DFT results

At the HSE06@PBE level, an isolated sheet of PbSnO₂ (P4mm) (2 layers) (remark: doubtful) shows an ionisation energy of 3.7 eV. According to HSEsol, the (100) In₂GaSb₂As surface (Imm2) (8.8 Å film) has an ionisation energy of 5.0 eV.